Simulation summary

Compound  Case  Functional  Remark  Result
H⁻ + CuH dissociation channel of isolated CuH$_{2}$⁻  -  ωB97M-V//ωB97X-D3(BJ)  not checked against measurements; the double hybrid and the other functionals disagree  fragmentation energy at 0 K 3.04 eV
(0001) face of beta-Si$_{3}$N$_{4}$ bearing 6.0 NH$_{2}$ and 6.0 NH species per square nanometre  N atom (in CH5AlN; bonded to 2 H and Al; accepting 3 H bonds from N) of the adsorbed product of the step N-AlMe2* + NH3 → N-AlMe(NH2)* + CH4 (earlier: AlMe3 monomer binds at N-H and loses Me as CH4), coverage 0.67 per nm²  HSE06 ΔSCF on r2SCAN+rVV10 geometries  its lab check passed, but had no case like this; the product may have lower forms  E$_{B}$(N 1s) (adsorbate-free surface E$_{vac}$ = 0, calibrated to one experimental line) 401.72 eV; binding energy offset of the nitrogen 1s photoemission peak from the substrate's own peak 1.28 eV
amorphous In-Ga-Zn oxide (In:Ga:Zn = 1:3:2)  O atom (bonded to 1 In and 2 Ga; 3.91 Å from the defect) at interstitial H (charge +1; as a hydroxyl; nearest metals Zn at 2.2 Å, Zn at 2.4 Å, Ga at 2.4 Å, Zn at 2.5 Å and Zn at 2.5 Å)  r2SCAN  such values missed their lab check; a learned potential made the glass  electric quadrupole coupling constant C_Q of the O-17 nucleus 5.17 MHz; η$_{Q}$ 0.55
amorphous oxide with a metal composition of In:Ga:Zn = 1:2:1  O atom (bonded to 1 In and 2 Ga; 3.59 Å from the defect) at interstitial H (charge +1; as a hydroxyl; nearest metals Zn at 2.4 Å, Ga at 2.4 Å, In at 2.4 Å, Ga at 2.8 Å and In at 2.8 Å)  LAK on r2SCAN geometries  such values missed their lab check; a learned potential made the glass  electric quadrupole coupling constant C_Q of the O-17 nucleus 6.02 MHz